Simulation summary

We ran vdW-DF-C09 on VPdSi in P-62m (remark: not the ground state) and found that its magnetization M is 0.37 μB/atom.
When Hf2Mo3C5 in R-3m is calculated with PBEsol, the cell parameter a is 3.119 Å, the lattice parameter c is 38.70 Å, the mass per unit volume is 10.77 g/cm^3, the mean nearest-neighbor separation is 2.197 Å, the minimum distance from C to its nearest neighbors is 2.174 Å and the maximum first-shell bond length around carbon is 2.259 Å.
When CoNi3Si8 in Cmmm is calculated with PBEsol, the volume per atom is 12.9 Å^3/atom.
When SnGeTe2 in R-3m is calculated with PBE, the volume per atom is 29.8 Å^3/atom.